With PBEsol, we obtain for monoclinic In16Se11S (space group Pm, No. 6) (remark: doubtful: it includes the strain energy of another functional's geometry) an alloy formation enthalpy from the Pnnm parent compounds In4Se3 and In4S3 of 1.739 meV per atom.
With PBE, we obtain for In8SeS5 (space group P2/m) (remark: doubtful: it includes the strain energy of another functional's geometry) an alloy formation enthalpy from the Pnnm parent compounds In4Se3 and In4S3 of 0.448 meV per atom.